Computed values

With GGA-PBEsol, we obtain for MgHg2Zn2Se5 (I-4m2) a C13 of 48.07 GPa, a C33 of 69.88 GPa, a C44 of 24.83 GPa, a VRH Poisson's ratio of 0.351, a longitudinal wave velocity of the polycrystalline aggregate of 3.600 km/s and a speed of sound (shear waves, polycrystal) of 1.725 km/s. Calculations on Cu₂GeS₂Te (Imm2) (ε_[010] = +2%, uniaxial) with mBJ yield a calculated E_g^dir of 0.602 eV. Calculations on CuV2Te4 (C2/m) with MACE-MPA-0 (machine-learned potential) yield a G_H of 19.23 GPa, an E_VRH of 50.84 GPa, a VRH Poisson's ratio of 0.322, a longitudinal wave velocity of the polycrystalline aggregate of 3.251 km/s, a speed of sound (shear waves, polycrystal) of 1.667 km/s and a Debye temperature derived from elastic moduli of 195.0 K. With PET-MAD-S 1.6 (machine-learned potential), we obtain for CdCuTeF (P4/nmm) (remark: without LO-TO splitting) a highest optical phonon frequency at Γ of 325 cm-1. With PET-OMAD-S (machine-learned potential), we obtain for Y₃Zn₂CdIn₆ (C2/m) (remark: without LO-TO splitting) a highest optical phonon frequency at Γ of 181 cm-1. With MACE-MPA-0 (machine-learned potential), we obtain for BaSrAl4O8 (P-31m) a cell volume per atom of 14.1 A^3/atom. Calculations on La₂O₂Te (I4/mmm) with PET-OMAD-S (machine-learned potential) yield a bulk modulus K of 67 GPa. With PET-OMAD-S (machine-learned potential), we obtain for K7NaSe4 (P-43m) a G_H of 7.63 GPa, an E_VRH of 20.04 GPa, a highest zone-center phonon frequency of the computed cell of 152.7 cm-1, a mixing enthalpy with respect to Fm3̄m Na₂Se and Fm3̄m K₂Se of 14.69 meV per atom, a VRH Poisson's ratio of 0.313 and a longitudinal wave velocity of the polycrystalline aggregate of 3.425 km/s.